{"formula": "potassium praseodymium bismuth selenide (K3PrBi2Se6)", "sg": "C2/m, monoclinic", "xc": "r²SCAN+rVV10", "Se 4p PDOS per atom integrated over occupied states": 4.8, "VBM-referenced center of mass of the occupied Se 4p partial DOS [eV]": -1.39}